Computed values

| Formula | Case | Theory | Remark | Result | experiment |
|---|---|---|---|---|---|
| InAs0.625P0.1875Sb0.1875/Hg0.3125Mg0.6875Se on GaSb(110) | - | HSE06+SOC | - | valence band offset Ev(InAs0.625P0.1875Sb0.1875) − Ev(Hg0.3125Mg0.6875Se) 1.148 eV; calculated bandgap of InAs0.625P0.1875Sb0.1875 0.267 eV; calculated bandgap of Hg0.3125Mg0.6875Se 1.771 eV | - |
| BaF2 (111) on ZrS2 monolayer | - | r2SCAN+rVV10 | this method missed its lab check | out-of-plane static εr of the film 7.39 | - |
| amorphous Sc0.5Si0.5O1.07N0.46/AlGaAs2 interface | - | r²SCAN | a learned potential made the glass; this method failed its lab check | ρ (insulator) 3.062 g/cc; high-frequency dielectric constant of the insulator 3.646 | - |
| monoclinic Ga2O3 (100)/Si (100) | - | HSE | this method missed its lab check | valence band offset Ev(Ga2O3) − Ev(Si) -3.17 eV; conduction band offset Ec(Ga2O3) − Ec(Si) -0.12 eV | the interface of Si with Ga2O3 (amorphous): valence band offset 3.5 eV (Si's edge is the higher, amorphous Ga2O3, by PLD, XPS Kraut method), conduction band offset 0.2 eV (Ga2O3's edge is the higher, amorphous Ga2O3, by PLD, XPS Kraut method) |
| P63/mmc Tm(0001) on Fd-3m ScNi2(111) | - | r2SCAN+rVV10 | - | interfacial work of separation 3.90 J/m²; shortest interfacial contact distance 2.42 Å; CPD -1.49 eV | - |
| RhTa on amorphous Al2O3 | - | r²SCAN | a learned potential made the glass; this method failed a lab check: effective work function on HfO₂ | Φm,eff 4.008 eV | - |
| Fm-3m TaC(100) on Fm-3m LuN(100) | - | r2SCAN+rVV10 | this method failed a lab check: work of separation | interfacial work of separation 1.03 J/m² | - |
| crystalline Ru3Zr on top of amorphous ZrO2, with 2 interfacial O atoms per nm² | - | r²SCAN | a learned potential made the glass | work function of the metal surface exposed by separating the interface 4.457 eV; unrelaxed W_sep 3.855 J/m² | - |
| ZrSeS on Sb2Te3 | - | HSE06 with r2SCAN's spin-orbit shift | - | calculated bandgap of Sb2Te3 0.718 eV; calculated bandgap of ZrSeS 1.376 eV | - |
| Ag (100)/ScN (100) Schottky contact | - | r2SCAN+rVV10 with HSE06 band edges | this method failed a lab check: a barrier's change between two metals on one substrate | electron injection barrier -0.03 eV; hole injection barrier 0.95 eV | - |
| La0.5Y0.5Sc0.75In0.25O3/LaInO3 on La0.5Y0.5Sc0.75In0.25O3(001) | - | a dielectric-dependent hybrid+SOC | this method failed a lab check: barrier for electrons | conduction band offset Ec(LaInO3) − Ec(La0.5Y0.5Sc0.75In0.25O3) -1.334 eV | - |
| HfH2 (101) on KInTe2 (100) | - | r2SCAN+rVV10 | - | shortest interfacial contact distance 2.58 Å; interface dipole potential step ΔV -0.16 eV | - |
| cubic CuI (110) on ferroelectric orthorhombic ZrO2 (110) | - | r2SCAN+rVV10 | - | interfacial work of separation 0.62 J/m²; shortest interfacial contact distance 1.87 Å; interface dipole potential step ΔV 1.23 eV | - |
| AlGaN (68.75% Al)/AlGaN (81.25% Al) heterojunction, coherently strained to (0001)-oriented GaN | - | HSE06+SOC | this method failed a lab check: barrier for holes | valence band offset Ev(Al0.6875Ga0.3125N) − Ev(Al0.8125Ga0.1875N) 0.023 eV | - |
| P21/m HfSe3(001) on Pnma BaCO3(101) | - | r2SCAN+rVV10 | - | interfacial work of separation 0.26 J/m²; shortest interfacial contact distance 3.30 Å; interface dipole potential step ΔV 0.14 eV | - |
| Mo(110)/4H-SiC(0001) interface with Al on the Si site | 0.61 × 10¹⁴ atoms per square centimeter | r²SCAN | an idealized interface; this method failed its lab check on Si and Ge | electron barrier change due to interface doping, ΦBn(doped) − ΦBn(clean) 0.23 eV | - |
| LaLuO3 (111) on Cu (110) | - | r2SCAN+rVV10 | this method missed its lab check | ion-clamped dielectric constant of the film perpendicular to its plane 4.44 | - |
| CuTi on amorphous HfO2 | - | r2SCAN with HSE06 band edges | a learned potential made the glass; doubtful | hole injection barrier 4.174 eV | - |
| S in the Pd matrix (T = 700 K) | - | r²SCAN | - | segregation free energy at grain boundaries (ΔF_seg) -1.234 eV; ΔE_seg (deepest site) -1.600 eV; volume change per solute atom 20.245 Å³ | - |
| W3Ta on top of amorphous HfSiO4 | - | r²SCAN | a learned potential made the glass; this method failed a lab check: effective work function on HfO₂ | Φm,eff 4.176 eV | - |
| In (101) coating on WC-terminated W2C (110) | - | r2SCAN+rVV10 | - | interfacial work of separation 2.46 J/m²; work of adhesion (capped at twice the metal surface energy) 1.03 J/m²; contact angle 0 degrees; interface spacing 1.90 Å | - |
| NbTe2 (20-1) on CaZn2As2 (0001) | - | r2SCAN+rVV10 | this method failed a lab check: work of separation | interfacial work of separation 0.43 J/m² | - |
| AlGaAs2 (110)/IrTe2 interface | - | r2SCAN with HSE06 band edges | this method failed its lab check | electron injection barrier 0.95 eV; hole injection barrier 0.79 eV | - |
| Os3Ir on top of amorphous HfO2 | - | r²SCAN | a learned potential made the glass; this method failed a lab check: effective work function on HfO₂ | Φm,eff 4.448 eV | - |